Computed values

[r²SCAN] Hg3ZnSTe3 (space group R3m), +1.8% [11-20]/[0001] shear strain: strain energy per atom = -0.251 meV/atom, tangential stress = 0.143 GPa
[HSE06+D3(BJ)] P4SO6 (space group P21/c): lowest optical phonon frequency at Γ (imaginary shown as negative) = 40.60 cm⁻¹
[GGA-PBEsol] Pt8Al (space group I4/mmm): DOS within ~0.2 eV of EF = 0.895 states/eV per atom
[OFR2] VAu2 (space group C2/m): DOS within ~0.4 eV of EF = 0.832 states/eV per atom
[HSE06] Ta3Pb (space group I-42m), -4.5% (110) biaxial strain: mean atomic volume = 19.3 Å³/atom
[r2SCAN+D3(BJ)] In4Sb2Se9 (space group Cm) (remark: doubtful: the gap is so narrow that the bands may be inverted): harmonic mean of the directional hole effective masses = 0.497 m_0
[HSE06] InGa3Al2As2Sb4 (space group P1), uniaxially strained by -1% along [010]: mean atomic volume = 27.7 Å³/atom
[r²SCAN] CuAlGaTe4 (space group P222): heat of formation = -0.35 eV atom⁻¹